Simulation summary

According to r²SCAN+U, MnVO4 in I-4m2 has a formation enthalpy of -2.1 eV/atom. At the DFT (r2SCAN) level, Sr3Fe2Si3O12 in Ia-3d shows a formation enthalpy of -2.8 eV/atom. At the r²SCAN+rVV10 level, KNa3O2 in R-3m shows a formation enthalpy of -1.3 eV/atom. At the r²SCAN+rVV10 level, Ag2HgP2 in Cmcm shows a formation enthalpy of 0.0 eV/atom. According to r²SCAN+U, BeMnAl2O6 in P2_1 has a formation enthalpy of -2.9 eV/atom. At the r²SCANh level, LuHfSbO6 in P321 shows a formation enthalpy of -3.0 eV/atom. According to r²SCAN+rVV10, AgInGeS4 in I-4 has a formation enthalpy of -0.5 eV/atom. At the r²SCAN+rVV10 level, BaTe2O6 in Cmcm shows a formation enthalpy of -1.8 eV/atom. At the rev-vdW-DF2 level, IrSeI in Pnma shows a formation enthalpy of 0.0 eV/atom. According to DFT (r2SCAN), LuPtGe in P-62m has a formation enthalpy of -1.1 eV/atom. At the DFT (r2SCAN) level, BaCrSe3 in P6_3/mmc shows a formation enthalpy of -1.3 eV/atom. At the DFT (r2SCAN) level, LuSbO4 in P-1 shows a formation enthalpy of -2.6 eV/atom. At the r²SCAN+rVV10 level, SrMg5Bi4 in P-3m1 shows a formation enthalpy of -0.5 eV/atom. According to DFT (r2SCAN), BaNi5Si3 in Cmcm has a formation enthalpy of -0.5 eV/atom. At the DFT (PBE) level, AgTe in Cmcm shows a formation enthalpy of 0.0 eV/atom. According to r²SCAN+rVV10, K2CuAuCl6 in P-1 has a formation enthalpy of -1.3 eV/atom.